First-principles data

When a BiRu₂O₆(0001) slab in No. 162 (top layer Bi, then 3 O) is calculated with DFT-r2SCAN, the electron work function is 2.69 eV.

We ran DFT-HSE06 on a H interstitial defect in Sr₃ScP₃ in No. 14 and found that its transition level (+1/−1) above E_v is 1.39 eV and its transition level (+1/−1) below E_c is 0.96 eV.

When a Na₂Pr₄O₂Cl₉(101̄) slab in No. 11 (top layer 2 Cl, then Cl, from the bulk band edges) is calculated with DFT-r2SCAN (remark: 4f levels left out), the electron affinity is 2.95 eV.

When a Dy substitutional on Ge in α-GeTe in No. 160 is calculated with r²SCAN+rVV10 with HSE06 band edges (remark: further charges may be stable; 4f levels left out), the donor level (+1/0) above E_v is 0.72 eV and the donor level (+1/0) below E_c is 0.00 eV.

We ran DFT-r2SCAN on a Co₂Sn₃Te₃(101̄1) slab in No. 148 (top layer half a plane of Sn₂Te₂, then SnTe₂) and found that its surface formation energy is 0.86 J m-2.

We ran DFT-HSE06 on an Y₂CrS₄(010) slab in No. 29 (top layer S (out of YCrS₃), then YCrS₂ (out of YCrS₃) and Y, from the bulk band edges) and found that its ionisation energy is 5.64 eV.

When a Si substitutional on Hf complexed with an In substitutional on Hf in monoclinic HfO₂ is calculated with DFT-r2SCAN (remark: some electrons of In_Hf–Si_Hf(-2) may be the host's own), the binding energy for (In_{Hf}-Si_{Hf})′′ formed from In_{Hf}′ + Si_{Hf}′ (positive if bound) is 0.14 eV.

We ran DD-RSH-CAM on a vacant O site in calcium ferrite-type SrIn₂O₄ (Wyckoff 4c, x = 0.48, y = 0.25, z = 0.28) (remark: further charges may be stable) and found that its free-to-bound emission linewidth at room temperature (hole capture in charge state +1) is 0.58 eV.

We ran DFT-r2SCAN on a dilute Si impurity in Mn₄Al₁₁ in No. 2 (remark: it replaces Al) and found that its solution energy E_sol at solute saturation is 0.39 eV and its volume change ΔV is -3.8 Å³ per solute atom.

When Li on Zn's site in BiZn2VO6 in P-1 (site 2i at 0.28 0.39 0.67) is calculated with r²SCAN with HSE06 band edges, the zero-phonon transition energy for electron capture by the q = 0 defect is 3.07 eV, the relaxation energy for electron capture in charge state 0 is 0.91 eV, the average phonon energy for electron capture in charge state 0 is 45 meV, the lower-bound Huang-Rhys factor for capture of an electron by the defect with charge 0 is 20.1, the classical electron capture barrier for charge state 0 is 1.29 eV and the PL peak position for radiative electron capture by the 0 charge state is 2.17 eV.

When Sn on In's site in InAsS4 in I-4 (in the growth that favours it most) is calculated with r²SCAN+rVV10 with HSE06 band edges (remark: further charges may be stable), the E_form at the VBM (q = +1) is -0.87 eV, the E_form at the VBM (q = 0) is 1.13 eV and the E_form at the VBM (q = -1) is 3.03 eV.

When rhombohedral perovskite LaCuO₃ is calculated with DFT-r2SCAN, the E_f is -2.27 eV/atom.

We ran DFT-r2SCAN on the (001) surface of SrCu2(SeO3)2Cl2 in P21 (ending in Cu over SeO2Cl) and found that its computed energy gap at the surface is 1.36 eV.

We ran DFT-r2SCAN on an Y₂NS(101̄1) slab in No. 166 (top layer half a plane of Y, then N) and found that its electron work function is 2.61 eV.

We ran DD-RSH-CAM on a La substitutional on Ba in BaCu₂GeS₄ in No. 152 and found that its transition level (+1/−1) above E_v is 2.70 eV and its transition level (+1/−1) below E_c is 0.37 eV.

When interstitial C complexed with an As substitutional on Si in 4H-SiC in No. 186 is calculated with DFT-HSE06, the acceptor level (0/−1) above E_v is 2.19 eV and the acceptor level (0/−1) below E_c is 0.95 eV.

When C₁₄H₂₂Cd₂N₆O₁₂ in No. 2 is calculated with r²SCAN+rVV10, the E_hull is 285 meV/atom, the atomisation energy per atom is 4.47 eV/atom and the ρ is 2.21 g/cc.

When a rhombohedral CuFeO₂(112̄0) slab (top layer CuFeO₂, then CuFeO₂) is calculated with r²SCAN+U, the surface formation energy is 1.05 J m-2.

When Be on Al's site in MgAl2SiN4 in I-42m is calculated with r²SCAN with HSE06 band edges (remark: further charges may be stable), the zero-phonon transition energy for electron capture by the q = 0 defect is 3.26 eV, the relaxation energy for electron capture in charge state 0 is 0.75 eV, the average phonon energy for electron capture in charge state 0 is 83 meV, the lower-bound Huang-Rhys factor for capture of an electron by the defect with charge 0 is 9.0, the classical electron capture barrier for charge state 0 is 2.12 eV and the PL peak position for radiative electron capture by the 0 charge state is 2.52 eV.

We ran DFT-HSE06 on a Rb₂PdSe₂(010) slab in No. 71 (top layer Se, then Rb₂Pd, from the bulk band edges) and found that its ionisation energy is 5.43 eV.

We ran DFT-r2SCAN on a Ti₂Se₃(101̄0) slab in No. 148 (top layer Ti₂Se₃, then Ti₂Se₃) and found that its electron work function is 5.00 eV.

We ran r²SCAN with HSE06 band edges on a Co substitutional on Mg in spinel MgSc₂Se₄ in No. 227 (under the most favorable growth conditions for the defect) and found that its E_form at the VBM (q = +3) is 1.18 eV, its E_form at the VBM (q = +2) is 0.68 eV, its E_form at the VBM (q = +1) is 0.38 eV, its E_form at the VBM (q = 0) is 0.22 eV and its E_form at the VBM (q = -1) is 2.00 eV.

When a Co₂TaGa(111) slab in No. 225 (top layer half a plane of Ga, then Co) is calculated with DFT-r2SCAN, the mean in-plane tensile surface stress is 1.8 N/m.

When a Ca₃Ag₂Al₇(011̄2) slab in No. 166 (top layer AgAl₂, then Ca) is calculated with DFT-r2SCAN, the surface formation energy is 0.98 J m-2.